Computed values

Compound, Case, Method, d(H–O) for the bond to the surface before the kick [Å], Bader charge on the kicked H atom before the kick [e], Average net atomic charge (Bader) per O atom bonded to it before the recoil is applied [e]
α-quartz SiO2(0001) with 9.7 geminal silanols per nm², "recoil ejection of H from the surface, outermost H atom with 1 H-O bond to the surface, recoil along the outward surface normal, 1.44 nm² cell, 0 K", r²SCAN, 0.98, 0.71, -1.50